Simulation summary

[r²SCAN] O at the Σ11 (113)[1-10] symmetric tilt grain boundary in fcc Ir, 1.17 solute atoms per nm² (remark: this method missed its lab check): segregation energy at the most favorable segregation site, referenced to the lowest-energy bulk Ir site (negative means segregation is favorable) = -0.61 eV